DFT results

When AlIn3P2Sb2 (Pmm2, No. 25) is calculated with PBE, the energy relative to the composition-weighted average of In3AlP4 and In3AlSb4 in their Pmm2 forms is 53.43 meV per atom.